DFT results

Task: estimate the r2SCAN+rVV10 result for the reaction Ge-S + H2 → Ge-H + H-S of one molecule with one Ge-S bond in amorphous phase of GeS₂ (in the pre-reactive complex for attack at Ge in 4-fold S coordination, at a typical 2.26 Å bond to a leaving S that links 2 Ge at an angle of 82°) (remark: a learned potential made the glass).
Answer: Bader effective charge of the Ge being attacked 1.39 e, Bader charge on the leaving S atom -0.71 e, partial charge (Bader) on the attacking H of the molecule 0.00 e and q_Bader(transferred H) -0.02 e

Q: What does r2SCAN+rVV10 give for the reaction Ge-Ge + HCl → Ge-Cl + H-Ge of one molecule with one Ge-Ge bond in amorphous phase of GeSe (at one 2.58 Å bond picked for a low transition state, with the attacked Ge bonded to 3 Se and 1 Ge, and the leaving Ge to 1 Se and 2 Ge at angles of 93° and 97° to the bond, before the molecule comes) (remark: a learned potential made the glass)?
A: The Bader effective charge of the Ge being attacked is 0.64 e and the Bader charge on the leaving Ge atom is 0.40 e.

Q: What does r2SCAN+rVV10 give for the reaction Ge-Se + H2 → Ge-H + H-Se of one molecule with one Ge-Se bond in amorphous phase of GeSe₂ (in the activated complex for reaction at Ge in 4-fold Se coordination, cleaving a typical 2.37 Å bond to Se that links 2 Ge at an angle of 98°) (remark: a learned potential made the glass; other bonds change too)?
A: The Bader effective charge of the Ge being attacked is 1.00 e, the Bader charge on the leaving Se atom is -0.53 e, the partial charge (Bader) on the attacking H of the molecule is -0.18 e and the q_Bader(transferred H) is 0.12 e.